Computed values

| formula | symmetry | method | remark | energy of mixing from InGa3P2Sb2 and InGa3As2Sb2 in the P-4m2 structure [meV/atom] |
|---|---|---|---|---|
| In2Ga6AsP3Sb4 | Fmm2 | HSE06 | - | 0.439 |
| InGa3AsPSb2 | I212121 | LDA | doubtful: it includes the strain energy of another functional's geometry | -0.179 |